Simulation summary

When monoclinic ScZr₂₃N₃₂ (Pm, monoclinic) is calculated with DFT (r2SCAN), the G is 95 GPa and the Young's modulus is 247 GPa.
When Ti3SnC (Pm-3m) is calculated with DFT (r2SCAN), the net magnetization is 0.00 Bohr magnetons per atom.